Hf3Se2 (I4/mmm) | PBEsol+SOC | superconducting temperature at other mu star (0.10) 0.00 K | superconducting temperature at other mu star (0.16) 0.00 K
TaB2 (tantalum diboride) (I4_1/amd) | PBEsol+SOC | superconducting temperature at other mu star (0.10) 10 K | superconducting temperature at other mu star (0.16) 5.2 K
YMg2Pd5 (I4/mmm) | r2SCAN | superconducting temperature at other mu star (0.10) 0.00 K | superconducting temperature at other mu star (0.16) 0.00 K
Y3Ni2Ga7 (Cmmm) | r2SCAN | superconducting temperature at other mu star (0.10) 1.6 K | superconducting temperature at other mu star (0.16) 0.46 K
ZrPtAl (P-62m) | r2SCAN | superconducting temperature at other mu star (0.10) 2.3 K | superconducting temperature at other mu star (0.16) 0.85 K
SrNi2Si (Pmmn) | r2SCAN | superconducting temperature at other mu star (0.10) 0.00 K | superconducting temperature at other mu star (0.16) 0.00 K
Ca4Ir7Sb6 (Im-3m) | r2SCAN | superconducting temperature at other mu star (0.10) 0.52 K | superconducting temperature at other mu star (0.16) 0.00 K
LaMg2Pd (Cmcm) | r2SCAN | superconducting temperature at other mu star (0.10) 0.45 K | superconducting temperature at other mu star (0.16) 0.00 K
LaIrIn5 (P4/mmm) | PBEsol+SOC | superconducting temperature at other mu star (0.10) 0.00 K | superconducting temperature at other mu star (0.16) 0.00 K
Sc3Se2S2 (C2/m) | r2SCAN | superconducting temperature at other mu star (0.10) 0.00 K | superconducting temperature at other mu star (0.16) 0.00 K
Ba2Ga7Sn (P-4m2) | PBEsol+SOC | superconducting temperature at other mu star (0.10) 0.51 K | superconducting temperature at other mu star (0.16) 0.00 K
Zr3S (Cmcm) | r2SCAN | superconducting temperature at other mu star (0.10) 0.87 K | superconducting temperature at other mu star (0.16) 0.13 K
CaSb2 (calcium diantimonide) (P2_1/m) | r2SCAN | superconducting temperature at other mu star (0.10) 1.6 K | superconducting temperature at other mu star (0.16) 0.64 K
Sr2Rh4ZnAs3 (P-4m2) | r2SCAN | superconducting temperature at other mu star (0.10) 2.8 K | superconducting temperature at other mu star (0.16) 1.2 K
Ti5Si3O (P6_3/mcm) | r2SCAN | superconducting temperature at other mu star (0.10) 0.00 K | superconducting temperature at other mu star (0.16) 0.00 K
Sc5Si3 (P6_3/mcm) | r2SCAN | superconducting temperature at other mu star (0.10) 0.00 K | superconducting temperature at other mu star (0.16) 0.00 K